DFT results

With r2SCAN+rVV10 with HSE06 band edges, we obtain for an Ag-site vacancy in orthorhombic BaYAgSe3 (Cmcm, No. 63) (at the defect's most favorable μ limit) a charge-state 0 formation energy (E_F at the VB maximum) of 0.92 eV and a charge-state -1 formation energy (E_F at the VB maximum) of 0.95 eV.
With r2SCAN meta-GGA, we obtain for the (101) surface of Zn2TiO4 (Imma) (ending in half a plane of Zn over Zn and 4 O) a surface formation energy of 1.10 J m-2.
With r2SCAN meta-GGA, we obtain for the (01-12) face of rhombohedral NaN3 (sodium azide) (R-3m, No. 166) (top layer N, then NaN, from the bulk band edges) a conduction band minimum below the vacuum level of 0.99 eV.
Calculations on the (01-1) face of triclinic SrZnCr(PO4)2 (P-1, No. 2) (top layer 2 O, then O and Cr, from the bulk band edges) with HSE06 hybrid DFT yield an E_vac − E_VBM of 5.85 eV.